Simulation summary

With HSE06, we obtain for interstitial C near the interface of SiO2 on the polar faces of 4H-SiC (model 3) (4.8 Å into the amorphous SiO2 from interface 1, the Si face, (0001), of 4H-SiC against SiO2, bonded to 1 O + 1 Si at charge +2, bonded to 1 O + 2 Si at charge -2) (remark: one site in one model; the defect moves or rebonds away from this site; its depth differs with its charge) a total spin magnetisation in charge state +2 of 0.00 Bohr magnetons, a nearest-neighbour distance of the C atom (C–O), q = +2 of 1.109 Å and an intrinsic atomic orbital (IAO) partial charge of C in charge state +2 of 0.34 e. With HSE06, we obtain for V_SiH_2 near the interface of amorphous SiO2 on amorphous InGaZnO4 (d_int = 1.8 Å (in a-SiO2, from interface #1)) (remark: one site in one model) a total spin magnetisation in charge state -2 of 0.00 Bohr magnetons.